DFT results

| Compound | Space group | System | Functional | Relative enthalpy ΔH (vs. CsCl-type) [meV/atom] |
|---|---|---|---|---|
| Pt-Mn compound PtMn | P4/mmm | at 10 GPa, started as P4/mmm | MACE-MPA-0 (machine-learned potential) | -2.760 |